Calculated properties

| Formula | Space group | Case | Functional | Remark | Result |
|---|---|---|---|---|---|
| Zn4BeSeTe4 | Imm2, #44 | under biaxial strain of +0.75% in the (001) plane | r²SCAN | without LO-TO splitting | highest phonon wavenumber at q = 0 (without LO–TO splitting) 438 cm⁻¹ |
| Al2CO | P-4m2, #115 | (001) in-plane biaxial strain of +4.5%, no out-of-plane cell relaxation | GGA-PBEsol | - | strain energy Es 51.55 meV/atom; avg. in-plane stress (+ = tension) 15.24 GPa |
| Sn3CdCaO8 | Cm, #8 | - | GGA-PBEsol | - | Debye temperature (elastic) 367.8 K |
| Rh3Cu | P4/mmm, #123 | - | PET-OMat-S (machine-learned potential) | - | heat of formation 0.05 eV/atom |